DFT results

formula  symmetry  theory  remark  PbSe–SnSe mixing energy (Fm-3m endmembers as reference) [meV per atom]
cubic PbSe4Sn3  Pm-3m, cubic  B3LYP  doubtful: it includes the strain energy of another functional's geometry  16.20